Interstitial Mn at the perfect 60° dislocation in Si (Fd-3m) (Burgers vector 1/2⟨110⟩, line along ⟨110⟩, glide plane (111), core structure: glide set, with a 5/7 ring and its core atoms paired along the line, one defect per 15.4 Å of line) was studied in DFT (r2SCAN) (remark: this method missed its lab check; the clean dislocation would itself be charged), where its Eb to the dislocation (q = +1, Eb > 0 attractive) equals 0.59 eV.
Within HSE06 on r2SCAN geometries, Ge on Al's site at the Sb core of the 90° Shockley partial in aluminium antimonide (AlSb) (F4̄3m, no. 216) (Burgers vector 1/6⟨112⟩, line along ⟨110⟩, glide plane (111), core structure: glide set, with the double-period reconstruction, one defect per 17.5 Å of line) (remark: the same calculation in r2SCAN missed its lab check in Si; includes the potential of a charged line, which depends on the cell) is found to have a binding energy to the dislocation (positive = attractive) for a mid-gap Fermi level, charge state -2 at the core and +1 in the bulk of 0.63 eV, an Eb to the dislocation (q = +1, Eb > 0 attractive) of -0.03 eV and an Eb to the dislocation (q = -1, Eb > 0 attractive) of 1.43 eV.
Mg on Zr's site at the prismatic ⟨a⟩ edge dislocation in Zr (P63/mmc) (Burgers vector 1/3⟨11-20⟩, line along [0001], glide plane (1-100), one defect per 10.2 Å of line) was studied in RPBE on PBEsol geometries (remark: the same calculation in r2SCAN missed its lab check in other metals), where its defect–dislocation binding energy, positive for attraction equals 0.13 eV.
Bi on As's site at the As core of the Lomer edge dislocation in gallium(III) arsenide (GaAs) (F4̄3m, no. 216) (Burgers vector 1/2⟨110⟩, line along ⟨110⟩, glide plane (001), core structure: 5/7 ring, one defect per 16.0 Å of line) was studied in DFT (r2SCAN) (remark: this method missed its lab check in Si; the clean dislocation would itself be charged; the crystal between the cell's cores is strongly sheared), where its Eb to the dislocation (q = 0, Eb > 0 attractive) equals 0.60 eV.
Sc on Si's site at the C core of the Frank partial of vacancy type in SiC (P63mc) (4H polytype, Burgers vector 1/4[0001], line along ⟨11-20⟩, fault plane (0001), lowest core structure found, one defect per 12.3 Å of line) was studied in DFT (r2SCAN) (remark: this method missed its lab check in Si; the clean core has a lower form, which was corrected for), where its Eb to the dislocation (q = -1, Eb > 0 attractive) equals 2.43 eV and its Eb to the dislocation (q = 0, Eb > 0 attractive) equals 3.33 eV.
Si on B's site at the B core of the 30° Shockley partial in boron monoarsenide (BAs) (F4̄3m, no. 216) (Burgers vector 1/6⟨112⟩, line along ⟨110⟩, glide plane (111), core structure: glide set, with its core atoms paired along the line, one defect per 13.5 Å of line) was studied in DFT (r2SCAN) (remark: this method missed its lab check in Si; the clean dislocation would itself be charged; includes the potential of a charged line, which depends on the cell), where its Eb to the dislocation (q = +1, Eb > 0 attractive) equals 0.97 eV.
The Al vacancy at the As core of the 90° Shockley partial in aluminium arsenide (AlAs) (F4̄3m, no. 216) (Burgers vector 1/6⟨112⟩, line along ⟨110⟩, glide plane (111), core structure: glide set, with the double-period reconstruction, one defect per 16.1 Å of line) was studied in DFT (r2SCAN) (remark: this method missed its lab check in Si; includes the potential of a charged line, which depends on the cell), where its binding energy to the dislocation (positive = attractive) for a mid-gap Fermi level, charge state -3 at the core and -2 in the bulk equals 1.96 eV and its Eb to the dislocation (q = -3, Eb > 0 attractive) equals 2.25 eV.
Fe on Ta's site at the 1/2⟨111⟩ edge dislocation in Ta (Im-3m) (Burgers vector 1/2⟨111⟩, line along ⟨112⟩, glide plane (110), one defect per 8.0 Å of line) was studied in RPBE on PBEsol geometries (remark: the same calculation in r2SCAN missed its lab check), where its defect–dislocation binding energy, positive for attraction equals 0.76 eV.
Within DFT (r2SCAN), interstitial Cu at the Cd core of the Frank partial of interstitial type in CdTe (F-43m) (Burgers vector 1/3⟨111⟩, line along ⟨110⟩, fault plane (111), lowest core structure found, one defect per 18.5 Å of line) (remark: this method missed its lab check in Si; includes the potential of a charged line, which depends on the cell) is found to have an Eb to the dislocation (Eb > 0 attractive), EF − E_VBM = 0.67 eV of 0.72 eV and an Eb to the dislocation (Eb > 0 attractive), EF − E_VBM = 1.15 eV of 0.72 eV.
Within DFT (r2SCAN), interstitial Be at the threading screw (c-type) dislocation in gallium(III) nitride (GaN) (P6₃mc, no. 186) (Burgers vector [0001], line along [0001], lowest core structure found, one defect per 10.4 Å of line) (remark: this method missed its lab check in Si) is found to have an Eb to the dislocation (Eb > 0 attractive), EF − E_VBM = 1.02 eV of 2.64 eV and an Eb to the dislocation (Eb > 0 attractive), EF − E_VBM = 2.25 eV of 5.10 eV.
Within DFT (r2SCAN), Zn on Ga's site at the Ga core of the 30° Shockley partial in gallium(III) phosphide (GaP) (F4̄3m, no. 216) (Burgers vector 1/6⟨112⟩, line along ⟨110⟩, glide plane (111), core structure: glide set, with its core atoms paired along the line, one defect per 15.4 Å of line) (remark: this method missed its lab check in Si; only the best place tried, as it's hardly bound or is repelled; includes the potential of a charged line, which depends on the cell) is found to have a binding energy to the dislocation (positive = attractive) for a mid-gap Fermi level, charge state +1 at the core and -1 in the bulk of -0.06 eV.
Interstitial Ag at the Zn core of the 30° Shockley partial in zinc(II) sulfide (ZnS) (F4̄3m, no. 216) (Burgers vector 1/6⟨112⟩, line along ⟨110⟩, glide plane (111), core structure: glide set, unreconstructed, one defect per 15.2 Å of line) was studied in HSE06 on r2SCAN geometries (remark: the same calculation in r2SCAN missed its lab check in Si; includes the potential of a charged line, which depends on the cell), where its Eb to the dislocation (Eb > 0 attractive), EF − E_VBM = 1.05 eV equals 0.18 eV and its Eb to the dislocation (Eb > 0 attractive), EF − E_VBM = 2.42 eV equals 1.38 eV.
Within DFT-PBEsol, Sc on Nb's site at the 1/2⟨111⟩ 71° mixed dislocation in Nb (Im-3m) (Burgers vector 1/2⟨111⟩, line along ⟨111⟩, glide plane (110), one defect per 8.5 Å of line) (remark: the same calculation in r2SCAN missed its lab check in other metals) is found to have a defect–dislocation binding energy, positive for attraction of 0.51 eV.
Se on N's site at the threading edge (a-type) dislocation in AlN (P63mc) (Burgers vector 1/3⟨11-20⟩, line along [0001], glide plane (1-100), core structure: 4 ring, one defect per 10.0 Å of line) was studied in DFT (r2SCAN) (remark: this method missed its lab check in Si; the clean core has a lower form, which was corrected for; the core shifts or is rebuilt, so it depends on the defects' spacing), where its Eb to the dislocation (Eb > 0 attractive), EF − E_VBM = 0.56 eV equals 3.46 eV and its Eb to the dislocation (Eb > 0 attractive), EF − E_VBM = 3.09 eV equals 3.87 eV.
Within dielectric-dependent r2SCAN hybrid on r2SCAN geometries, Co on C's site at the 90° Shockley partial in carbon (C) (Fd3̄m, no. 227) (Burgers vector 1/6⟨112⟩, line along ⟨110⟩, glide plane (111), core structure: glide set, with the double-period reconstruction, one defect per 10.1 Å of line) (remark: the same calculation in r2SCAN missed its lab check in Si) is found to have an Eb to the dislocation (q = 0, Eb > 0 attractive) of 3.06 eV.
V on B's site at the perfect screw dislocation in boron nitride (BN) (F4̄3m, no. 216) (Burgers vector 1/2⟨110⟩, line along ⟨110⟩, lowest core structure found, one defect per 10.2 Å of line) was studied in dielectric-dependent r2SCAN hybrid on r2SCAN geometries (remark: the same calculation in r2SCAN missed its lab check in Si), where its Eb to the dislocation (q = 0, Eb > 0 attractive) equals 2.06 eV.
Interstitial Cu at the In core of the perfect 60° dislocation in indium(III) phosphide (InP) (F4̄3m, no. 216) (Burgers vector 1/2⟨110⟩, line along ⟨110⟩, glide plane (111), core structure: glide set, with a 5/7 ring and a single period, one defect per 16.7 Å of line) was studied in DFT (r2SCAN) (remark: this method missed its lab check in Si; includes the potential of a charged line, which depends on the cell), where its Eb to the dislocation (q = +1, Eb > 0 attractive) equals 0.11 eV.
Zn on Ag's site at the 1/2⟨110⟩ edge dislocation in elemental silver (Ag) (Fm3̄m, no. 225) (Burgers vector 1/2⟨110⟩, line along ⟨112⟩, glide plane (111), one defect per 9.9 Å of line) was studied in DFT-PBEsol (remark: the same calculation in r2SCAN missed its lab check), where its defect–dislocation binding energy, positive for attraction equals 0.13 eV.
Within dielectric-dependent r2SCAN hybrid on r2SCAN geometries, Zn on Ga's site at the Ga core of the 30° Shockley partial in gallium(III) antimonide (GaSb) (F4̄3m, no. 216) (Burgers vector 1/6⟨112⟩, line along ⟨110⟩, glide plane (111), core structure: glide set, with its core atoms paired along the line, one defect per 17.3 Å of line) (remark: the same calculation in r2SCAN missed its lab check in Si; only the best place tried, as it's hardly bound or is repelled; includes the potential of a charged line, which depends on the cell; an electronic state is unsure) is found to have an Eb to the dislocation (q = -1, Eb > 0 attractive) of 0.00 eV.
Within DFT (r2SCAN), Mn on Ge's site at the 90° Shockley partial in germanium (Ge) (Fd3̄m, no. 227) (Burgers vector 1/6⟨112⟩, line along ⟨110⟩, glide plane (111), core structure: glide set, with the double-period reconstruction, one defect per 16.1 Å of line) (remark: this method missed its lab check in Si) is found to have an Eb to the dislocation (Eb > 0 attractive), EF − E_VBM = 0.02 eV of 0.87 eV and an Eb to the dislocation (Eb > 0 attractive), EF − E_VBM = 0.24 eV of 0.98 eV.